rev-vdW-DF2 run on monoclinic GaICl₄ [C2/m] finished: net magnetic moment = 0.00 μB per atom
DFT (r2SCAN) run on hexagonal scandium zirconium indium nitride (ScZrInN) [P6₃mc] finished: net magnetic moment = 0.00 μB per atom
r2SCAN+rVV10 run on cubic ZnIn₂S₄ finished: net magnetic moment = 0.00 μB per atom
DFT (r2SCAN) run on hexagonal TaSeS [P6₃mc] (remark: the magnetic order is undecided) finished: net magnetic moment = 0.00 μB per atom
DFT (r2SCAN) run on PaAu2Tl [Fm-3m] finished: net magnetic moment = 0.00 μB per atom
DFT (PBEsol) run on rhombohedral barium lead hafnium oxide (Ba₂PbHfO₆) [R3̄] finished: net magnetic moment = 0.00 μB per atom
r2SCAN+D4 run on ε-MoO₃ finished: net magnetic moment = 0.00 μB per atom
DFT (r2SCAN) run on tetragonal Bi₄SiTe₅ [I4/m] finished: net magnetic moment = 0.00 μB per atom
DFT (r2SCAN) run on NaF3 [R-3m] finished: net magnetic moment = 0.00 μB per atom
DFT (r2SCAN) run on tetragonal palladium scandium nitride (PdSc₂N₂) [I4/mmm] finished: net magnetic moment = 0.00 μB per atom
DFT (r2SCAN) run on tetragonal LaRuSi₂P [I4mm] finished: net magnetic moment = 0.00 μB per atom
DFT (r2SCAN) run on trigonal YMgPS [P3m1] finished: net magnetic moment = 0.00 μB per atom
r2SCAN+D4 run on orthorhombic PtGeTe [Pca2₁] finished: net magnetic moment = 0.00 μB per atom
DFT (r2SCAN) run on triclinic NaCa₄(BO₃)₃ [P1] finished: net magnetic moment = 0.00 μB per atom
hybrid DFT (HSE06) run on orthorhombic CuAlAsI [Pmm2] finished: net magnetic moment = 0.00 μB per atom
DFT (r2SCAN) run on orthorhombic barium magnesium rhodium hydride (BaMg₂RhH₈) [Pmmm] finished: net magnetic moment = 0.00 μB per atom
DFT (PBEsol) run on rhombohedral intermetallic LaBe₂Al [R3m] finished: net magnetic moment = 0.00 μB per atom
DFT (r2SCAN) run on Ca2ZnWO6 [P21/c] finished: net magnetic moment = 0.00 μB per atom
DFT (r2SCAN) run on cubic intermetallic RaBa [Fd3̄m] finished: net magnetic moment = 0.00 μB per atom
r2SCAN+rVV10 run on orthorhombic thallium bismuth bromide (Tl₂BiBr₅) [Pnma] finished: net magnetic moment = 0.00 μB per atom
DFT (PBEsol) run on Nb4CoZn [P4/mcc] finished: net magnetic moment = 0.00 μB per atom
DFT (r2SCAN) run on trigonal beryllium chromium oxide (BeCrO₄) [P3₁21] finished: net magnetic moment = 0.00 μB per atom
r2SCAN+rVV10 run on tetragonal strontium thallium iodide (Sr₃Tl₂I₂) [I4/mmm] finished: net magnetic moment = 0.00 μB per atom
DFT (r2SCAN) run on Mg2PdPt4Zn3 [Pmmm] finished: net magnetic moment = 0.00 μB per atom